Gd2CuO4 (I4/mmm); DFT (r2SCAN); percent expansion of the a axis for 1% volume expansion: 0.27; relative change in cell parameter c (%) for a relative volume change of 1%: 0.47
ZnNi2O4 (I41/a); r2SCAN+U; percent expansion of the a axis for 1% volume expansion: 0.35; relative change in cell parameter c (%) for a relative volume change of 1%: 0.30